DFT results

uncovered (0001) face of ruthenium, Si atom (in Cl3Si; bonded to 3 Cl, and to Ru of the surface) of the adsorbed product of the step SiCl4 → SiCl3* + Cl*, adsorbate coverage of 0.99 per nm²
functional: r²SCAN+rVV10
remark: the product may have lower forms
d<sub>min</sub>(Si–Cl): 2.06 Å
longest Si–Cl bond: 2.18 Å
d(Si–Ru_surf): 2.28 Å
vertical position with respect to the top non-H surface atom prior to adsorption: 2.2 Å